Q: What does RPBE ΔSCF on r2SCAN+rVV10 geometries give for an O atom (in C6H15O3Si; bonded to C and Si, and to Al of the surface) of reacted Si(OEt)4 (split into C6H15O3Si (on Al and Ru) and C2H5O (on Al and Ru)) on bare RuAl(110) (coverage 1.00 per nm²) (remark: its lab check passed, but had no case like this; other products may be lower)?
A: The O 1s core-level binding energy (CLBE, Fermi-level reference, aligned to one measured peak) is 532.29 eV.